Relaxed structures from a DFT study of a free-standing (100) film of 6 cation layers cut from α-PbO2-type (Pbcn) TiO2; indexed on a 4.5 × 5.5 × 4.9 Å cell, with 1 H2O taken up on each face per 27 Å² cell

They can include metastable forms, forms that only their symmetry keeps from distorting, and reference structures, such as a clean host or a free molecule. Many lattices were held, and may come from another functional. Learned potentials proposed many of the starting structures, and made any amorphous part.

A film (4 H, 26 O and 12 Ti atoms), relaxed in r2SCAN+rVV10:
42
Lattice="4.885 0 0 0 5.4975 0 0 0 29.2" pbc="T T F"
H 2.358 1.841 6.98
O 3.015 2.149 7.616
H 3.123 3.931 7.696
O 0.37 0.413 7.894
O 2.748 4.825 7.866
Ti 3.785 0.91 8.758
Ti 1.292 4.835 9.123
O 2.081 0.677 10
O 4.464 4.775 9.98
O 4.521 2.07 10.094
O 2.035 3.371 10.167
Ti 1.16 1.862 11.239
Ti 3.61 3.652 11.174
O 2.84 2.061 12.235
O 0.387 3.358 12.247
O 0.391 0.616 12.422
O 2.83 4.81 12.432
Ti 3.658 0.914 13.453
Ti 1.216 4.523 13.48
O 2.037 0.61 14.505
O 4.482 4.808 14.507
O 4.482 2.06 14.691
O 2.037 3.359 14.693
Ti 1.216 1.774 15.718
Ti 3.658 3.662 15.745
O 2.83 2.061 16.767
O 0.391 3.365 16.776
O 0.387 0.608 16.951
O 2.84 4.809 16.963
Ti 3.61 0.903 18.024
Ti 1.161 4.61 17.959
O 2.035 0.622 19.031
O 4.521 4.819 19.105
O 4.464 2.026 19.218
O 2.081 3.426 19.198
Ti 1.292 2.086 20.076
Ti 3.784 3.659 20.44
O 2.748 2.076 21.332
O 0.37 3.161 21.304
H 3.123 1.182 21.502
O 3.016 4.897 21.583
H 2.359 4.589 22.22

A film (4 H, 26 O and 12 Ti atoms), relaxed in r2SCAN+rVV10:
42
Lattice="4.885 0 0 0 5.4975 0 0 0 29.1" pbc="T T F"
H 2.301 1.89 7.022
O 3.002 2.191 7.613
H 3.114 3.977 7.695
O 0.37 0.473 7.897
O 2.743 4.872 7.867
Ti 3.778 0.958 8.755
Ti 1.289 4.887 9.127
O 2.076 0.727 10.004
O 4.458 4.825 9.976
O 4.513 2.121 10.094
O 2.03 3.42 10.166
Ti 1.148 1.908 11.247
Ti 3.609 3.693 11.163
O 2.834 2.107 12.234
O 0.382 3.405 12.245
O 0.382 0.663 12.421
O 2.828 4.855 12.429
Ti 3.638 0.948 13.438
Ti 1.227 4.56 13.491
O 2.031 0.645 14.501
O 4.479 4.844 14.507
O 4.471 2.094 14.692
O 2.039 3.395 14.687
Ti 3.677 3.662 15.695
Ti 1.186 1.772 15.763
O 2.822 2.077 16.769
O 0.386 3.376 16.774
O 0.385 0.621 16.953
O 2.825 4.814 16.956
Ti 3.559 0.828 17.933
Ti 1.21 4.515 18.052
O 4.483 4.818 19.036
O 2.056 0.623 19.072
O 4.498 1.984 19.192
O 2.01 3.383 19.259
Ti 3.794 3.407 20.056
Ti 1.165 1.758 20.455
O 0.241 3.234 21.261
O 2.746 2.337 21.413
O 0.659 0.439 21.541
H 0.67 4.953 21.522
H 3.241 1.849 22.078

A film (4 H, 26 O and 12 Ti atoms), relaxed in r2SCAN+rVV10:
42
Lattice="4.885 0 0 0 5.4975 0 0 0 29.2" pbc="T T F"
H 2.319 1.882 6.985
O 3.003 2.185 7.595
H 3.112 3.969 7.679
O 0.364 0.458 7.878
O 2.739 4.863 7.851
Ti 3.775 0.95 8.738
Ti 1.283 4.878 9.108
O 2.071 0.719 9.984
O 4.455 4.817 9.961
O 4.51 2.112 10.076
O 2.025 3.412 10.149
Ti 3.603 3.688 11.15
Ti 1.147 1.901 11.225
O 2.83 2.101 12.216
O 0.377 3.399 12.228
O 0.38 0.656 12.403
O 2.822 4.85 12.413
Ti 3.641 0.949 13.428
Ti 1.215 4.56 13.465
O 2.027 0.645 14.485
O 4.474 4.844 14.488
O 4.471 2.092 14.673
O 2.031 3.392 14.669
Ti 1.197 1.79 15.728
Ti 3.658 3.677 15.693
O 0.379 3.388 16.745
O 2.825 2.081 16.752
O 0.388 0.638 16.942
O 2.826 4.835 16.934
Ti 3.586 0.843 17.935
Ti 1.157 4.553 18.007
O 4.476 4.824 19.033
O 2.07 0.621 19.067
O 4.508 2.011 19.193
O 1.994 3.395 19.172
Ti 3.675 3.362 20.023
Ti 1.314 1.736 20.444
O 2.765 2.367 21.301
O 0.245 3.372 21.378
O 0.732 0.509 21.578
H 0.589 5.035 21.576
H 4.815 3.005 22.215

A film (4 H, 26 O and 12 Ti atoms), relaxed in r2SCAN+rVV10:
42
Lattice="4.885 0 0 0 5.4975 0 0 0 29.1" pbc="T T F"
H 3.245 4.627 6.985
H 0.671 2.239 7.537
O 0.658 3.222 7.519
O 2.749 5.117 7.648
O 0.244 0.519 7.8
Ti 1.169 4.539 8.606
Ti 3.796 0.691 9.003
O 2.012 0.669 9.801
O 4.5 4.767 9.869
O 4.484 2.102 10.025
O 2.059 3.406 9.988
Ti 1.209 1.796 11.014
Ti 3.563 3.608 11.125
O 2.827 2.098 12.105
O 0.387 3.402 12.109
O 0.387 0.659 12.288
O 2.826 4.857 12.293
Ti 1.194 4.549 13.303
Ti 3.67 0.942 13.362
O 2.041 0.673 14.374
O 4.474 4.87 14.371
O 4.478 2.12 14.559
O 2.037 3.419 14.557
Ti 1.22 1.817 15.603
Ti 3.647 3.704 15.592
O 2.833 2.121 16.642
O 0.383 3.424 16.631
O 0.395 0.677 16.829
O 2.827 4.877 16.817
Ti 3.604 0.875 17.83
Ti 1.162 4.582 17.885
O 4.475 4.867 18.897
O 2.076 0.67 18.971
O 4.52 2.062 19.064
O 2.02 3.462 19.08
Ti 3.73 3.402 19.942
Ti 1.339 1.829 20.303
O 2.807 2.334 21.171
O 0.303 3.412 21.195
H 0.679 4.305 21.366
O 0.579 0.587 21.45
H 4.838 0.898 22.115
